GGA-PBEsol run on (110)-oriented tetragonal Y5RhAu4 surface (P4/mmm), 5.0 Å thick finished: density of states N(E) averaged over approximately E_F ± 0.2 eV = 0.947 states/eV per atom
GGA-PBEsol run on V2CoNiSi2 (R-3m), (11-20) surface, 7.6 Å film finished: density of states N(E) averaged over approximately E_F ± 0.2 eV = 0.750 states/eV per atom, electron spin polarization in an energy window around E_F = -8.83 %, largest on-site spin moment = 1.685 μB